We ran r2SCAN+rVV10 on a lone N2 molecule on free-standing graphene with a one-ring nanopore of six missing atoms (remark: a lower path may be missing; the gas bonds to the opening on its way, and may stay there; the molecule can also react with the sheet) and found that its zero-point energy correction at the permeation transition state relative to the free gas is 0.029 eV.